## amorphous InGaZnO4 of low density (5.53 g/cm³), O atom (bonded to 3 In and 1 Ga; 3.66 Å from the defect) at interstitial H (charge +1; as a hydroxyl; nearest metals In at 2.6 Å, In at 2.6 Å, In at 2.7 Å, Ga at 2.8 Å and Ga at 2.8 Å)
LAK on r2SCAN geometries results
remark: such values missed their lab check; a learned potential made the glass; includes a lasting rearrangement of the glass
nuclear quadrupole coupling constant C_Q of ¹⁷O: -1.61 MHz